DFT results

## low quartz SiO2(0001) with 9.7 F per square nanometre plus 1.4 adsorbed HF per square nanometre, 1.44 nm² cell
rev-vdW-DF2//r2SCAN+rVV10 results
remark: a rebuilt layer, which a real surface needn't reach
shift of the vacuum level from the unmodified surface (against the potential deep in the slab): -0.18 eV

## initially bare GaN(10-10), after adsorbing 8.1 H per nm², 0.99 nm² cell
HSE06//r2SCAN+rVV10 results
shift of the vacuum level from the unmodified surface (against the potential deep in the slab): 0.02 eV

## Ge(111), with one H on each top Ge atom, after replacing 2.4 H per nm² by F, 1.25 nm² cell
rev-vdW-DF2//r2SCAN+rVV10 results
remark: r2SCAN+rVV10 missed its lab check on level shifts
shift of the vacuum level from the unmodified surface (against the potential deep in the slab): 0.88 eV

## 4H-SiC(11-20), clean before adsorbing 7.5 Cl nm⁻², 1.07 nm² cell
r2SCAN+rVV10 results
remark: this method missed its lab check on level shifts
shift of the vacuum level from the unmodified surface (against the potential deep in the slab): 0.59 eV

## β-Si3N4(0001) with 6.0 OH and 6.0 NH per nm², after replacing 4.0 OH per nm² by Br, 1.50 nm² cell
r2SCAN+rVV10 results
remark: the starting surface has a lower form
shift of the vacuum level from the unmodified surface (against the potential deep in the slab): -0.17 eV

## clean hexagonal La2O3(0001) surface after substitution of 3.3 O nm⁻² by 2 F each, 1.20 nm² cell
r2SCAN+rVV10 results
remark: a rebuilt layer, which a real surface needn't reach
shift of the vacuum level from the unmodified surface (against the potential deep in the slab): -0.39 eV